Computed values

Hf3ZrO8 (space group P-42m) | BLYP | theoretical smallest direct gap 4.473 eV
SSeSn, 2D sheet | PBE | theoretical smallest direct gap 1.361 eV
wurtzite silicon carbide, (0001) in-plane biaxial strain of +0.75% | PBE0@PBE | theoretical smallest direct gap 5.631 eV; vs observed: unstrained SiC (3C, F-43m): smallest direct gap 6.0 eV (298 K)
Al2NP (space group P3m1), at 5 GPa | HSEsol | theoretical smallest direct gap 0.222 eV
Ga3InSSe3 (space group P3m1, #156), pressure: 3 GPa | GW (G₀W₀@PBEsol) | theoretical smallest direct gap 1.463 eV
Ba4KOSb3 (space group I4/mcm, #140) | r²SCAN | theoretical smallest direct gap 1.357 eV
Ga3Al2AsSb4 (space group Imm2), +2.25% shear strain between [100] and [001] | PBE0 | theoretical smallest direct gap 1.591 eV
HfO8Sn3 (space group P2/m, #10), in the HfTi3O8 lattice | LDA | theoretical smallest direct gap 2.823 eV
Mo2S3Te (space group P3m1, #156), uniaxial strain ∥ [0001]: -0.75% | B3LYP | theoretical smallest direct gap 1.763 eV
LiO6RbTa2 (space group Amm2, #38) | mBJ | theoretical smallest direct gap 4.100 eV
O6SnSr2Zr (space group Fm-3m, #225) | HSEsol | theoretical smallest direct gap 5.814 eV
InAlSb2 (space group R3m), -3% uniaxial strain along [0001], other dimensions held | HSE06@PBE | theoretical smallest direct gap 0.986 eV